BeLiSiSr (110) surface (Cmcm, no. 63) by r²SCAN+rVV10 → surface energy σ 0.46 J/m²
Hg3Se7Zn4 (P6_3, no. 173), temperature: 300 by Boltzmann equation in r²SCAN → directionally averaged lattice thermal conductivity κ_L at 300 K from the r2SCAN phonon BTE 0.80 W/mK, minimum principal component of κ_ph(300 K) from the BTE at the r²SCAN level 0.69 W/mK, max-to-min anisotropy ratio of the phonon thermal conductivity at 300 K from r²SCAN BTE calculations 1.48, r2SCAN Boltzmann-equation mean phonon linewidth relative to frequency at 300 K 4.11 %, relative coherence contribution to the lattice thermal conductivity at 300 K (BTE, r2SCAN) 21.11 %
WO3 (Pcc2) by HSEsol → theoretical band gap 3.08 eV; vs measured: WO3 (P21/c): band gap 2.8 eV (n-type)
Dy3FO4 (R-3m, no. 166), temperature: 300 by DFT-HSE06 → HSE06 lattice thermal conductivity κ_lat in the c direction at 300 K from the phonon Boltzmann equation 2.16 W/mK